Computed values

tetragonal CoPdNi2 (No. 123), (110) face, 5.4 Å film by PBEsol => work function Φ 4.98 eV
monoclinic In3Ga3PSb5 (No. 8) by vdW-DF3-opt1 (remark: doubtful: it includes the strain energy of another functional's geometry) => E_form -0.11 eV atom⁻¹
monoclinic Y6TaNbO14 (No. 12), neutral Nb_{i}, 44-atom cell by TASK => computed largest eigenvalue gap in the neighborhood of the Fermi level 2.358 eV, computed energy gap between occupied and unoccupied states 1.418 eV
monoclinic Sr4GeTeI2 (No. 10), neutral v_{I} (site 1 of 2), 32-atom cell, from the pure elements by HSE06 (remark: doubtful: it includes the strain energy of another functional's geometry) => E_f 3.60 eV
orthorhombic NbV2C (No. 63) by vdW-DF3-opt1 (remark: doubtful: it includes the strain energy of another functional's geometry) => E_form -0.42 eV atom⁻¹
CaLaPdAu (F-43m), (110) surface, 5.1 Å film by HSEsol+SOC => computed energy band gap 0.00 eV
tetragonal Fe2RhPd (No. 123), In_{Pd}, 1 in 8 by r²SCAN => density of electronic states g(E) within roughly 0.4 eV on either side of the Fermi level 0.577 states/eV per atom, net magnetic moment of the simulation cell (spin only) 0.000 μB, maximum spin magnetic moment on a single atom 3.157 μB
La3Cu8Zn (P3m1), neutral La-on-Cu antisite (next to 6 Cu and 6 La), 36-atom cell by r²SCAN => average outward breathing displacement of the defect's nearest neighbours 0.162 Å, max. displacement of host atoms 0.639 Å
Sc3Pd2Zn, (110) slab, about 9 Å thick by PBEsol => lattice parameter a 4.656 Å, unit cell dimension b 9.720 Å, average nearest-neighbour interatomic distance 2.736 Å, thickness between the outermost atoms 7.075 Å
Ta2PtPd4 (C2/m), (100) surface, 8.9 Å film by LDA => work function Φ 4.58 eV
delafossite CuInO2 (R-3m), Ni substituting for In, 1 in 7 by r²SCAN => net magnetic moment of the simulation cell (spin only) 1 μB, maximum spin magnetic moment on a single atom 1.589 μB
HfZrSSe3, freestanding sheet by vdW-DF-C09 (remark: doubtful) => ionization energy 6.01 eV
tetragonal FePt4Ni3 (No. 139), (100) face, 3.8 Å film by PBEsol (remark: doubtful) => spin polarization around the Fermi energy -51.27 %
orthorhombic Ta5Si3 (No. 69), Au_{Si} (10-fold site), 1 in 12 by TM => density of electronic states g(E) within roughly 0.4 eV on either side of the Fermi level 0.318 states/eV per atom
trigonal Mg2CdHgSe4 (No. 156) by HSEsol => computed direct band gap 1.291 eV
trigonal ZrNbMn4 (No. 164) by PET-OMat-S (machine-learned potential) => G_Hill 45.92 GPa, Young's modulus (Voigt–Reuss–Hill average) 126.7 GPa, elastic stiffness constant C11 239.7 GPa, elastic stiffness constant C12 159.8 GPa, elastic stiffness constant C13 133.8 GPa, elastic stiffness constant C33 245.0 GPa